{"formula": "sodium manganese trichloride (NaMnCl3)", "sg": "R-3", "measured": "formation enthalpy -1.86 eV/atom (298 K, solution calorimetry)", "xc": "r2SCAN+U+rVV10", "formation energy [eV/atom]": -1.81}
{"formula": "elemental gallium (Ga)", "sg": "C2/c", "case": "(011)-oriented surface", "measured": "Ga (Cmce): mean surface energy 0.77 J/m² (293 K)", "xc": "r²SCAN", "surface energy [J/m2]": 0.50}
{"formula": "BiLuTe3", "sg": "R3m", "case": "temperature: 300", "xc": "HSE06+D3", "lattice thermal conductivity in its best direction at 300 K by the Boltzmann equation in HSE06 [W/(m K)]": 3.26, "mean lattice thermal conductivity with one isotope of each element at 300 K by the Boltzmann equation in HSE06 [W/(m K)]": 2.79, "share of the heat-carrying phonons' scattering that is by four-phonon collisions at 300 K by the Boltzmann equation in HSE06 [%]": 6.9, "free path beyond which half of the heat is carried at 300 K by the Boltzmann equation in HSE06 [nm]": 37.8, "lattice thermal conductivity along a at 300 K by the Boltzmann equation in HSE06 [W/(m K)]": 3.26, "lattice thermal conductivity along b at 300 K by the Boltzmann equation in HSE06 [W/(m K)]": 3.26}
{"formula": "olivine dicobalt silicate", "xc": "r²SCAN", "net magnetic moment [μB/atom]": 0.21}
{"formula": "Ca4InMg3", "sg": "R-3m", "xc": "r²SCAN", "phonon-limited resistivity at 300 K along the best direction in r2SCAN, with any correction for spin-orbit coupling [μΩ cm]": 18.30}
{"formula": "malayaite (CaO5SiSn)", "measured": "refractive index 1.784 (malayaite, at 589 nm, single value given for biaxial mineral)", "xc": "r2SCANh, of the electrons alone, at long wavelengths", "birefringence": 0.046, "refractive index": 1.761}
{"formula": "CsCuSe3Zr", "sg": "Cmcm", "xc": "DD-r2SCANH with spin-orbit coupling", "calculated band gap [eV]": 1.13}
{"formula": "Ca2Co3O8", "sg": "P-1", "xc": "r2SCAN+U", "density [g/cm³]": 4.43, "energy above competing phases [meV/atom]": 40}